DFT results

- one zinc atom on an unsupported 1T-HfS2 monolayer with two sulfur vacancies, one on each side, at the closest possible distance: HSE06+rVV10 on r²SCAN+rVV10 geometries (remark: the same calculation in r2SCAN+rVV10 missed its lab check) energy change from an adatom on the pristine sheet to the most stable site -0.95 eV
- one S atom on free-standing graphene with a divacancy: RPBE-D3(0) on r²SCAN+rVV10 geometries (remark: barely checked against measurements) deepest-site energy with respect to the adsorbed atom on the undefected layer -4.45 eV
- one Pt atom on defective free-standing monolayer 1H-MoS2 (a single V_S in the upper face) under 6% biaxial tension: r²SCAN+rVV10 (remark: this method missed its lab check) energy change from an adatom on the pristine sheet to the most stable site -2.70 eV, energy at the through-sheet saddle point with respect to an adatom on the defect-free sheet -0.73 eV